Calculated properties

compound	space group	system	method	result
HfCrAg	P4/nmm, No. 129	keeping the HfNbAg lattice	r2SCAN	density of states within about 0.2 eV of the Fermi level 0.781 states/eV per atom
Zr₃Pt₂RhZn₃	P6̄2m, No. 189	-	OFR2	density of states within about 0.2 eV of the Fermi level 0.691 states/eV per atom
PdNiAuSn	I-4m2	-	mBEEF	density of states within about 0.2 eV of the Fermi level 0.525 states/eV per atom; mean Fermi velocity 6.604 10⁵ m/s
RuPdP	P4/nmm	-	PBEsol	density of states within about 0.2 eV of the Fermi level 0.764 states/eV per atom; shear modulus (Hill average) 31.14 GPa; Young's modulus (Hill average) 88.38 GPa; elastic constant C11 239.4 GPa; elastic constant C12 115.2 GPa; elastic constant C13 172.5 GPa